HP3-SiS<sub>2</sub> (1 1 0) surface, 5.7 Å thick film
functional: SevenNet-0 (machine-learned potential)
E<sub>surf</sub>: 0.52 J m-2